Formula, Space group, Method, Remark, Result
alpha-BaZrF₆, -, HSE, -, theoretical band gap 8.79 eV
SrIr2Zn3, P6/mmm, r²SCAN, -, permittivity at 633 nm (ε1) -7.5; permittivity at 633 nm (ε2) 15
hexagonal Ti₆MnSn₂, "P6̄2m, #189", r²SCAN, "metallic, and in good metals electrons carry most of the heat", bulk over shear modulus 1.95; longitudinal sound speed 5.58 km/s; transverse sound speed 3.08 km/s; mean sound speed 3.43 km/s; Debye temperature 392 K; minimum lattice thermal conductivity 0.96 W/(m K)
monoclinic ScTiSe₃, "C2/m, #12", r²SCAN, -, magnetic moment 0.00 μB/atom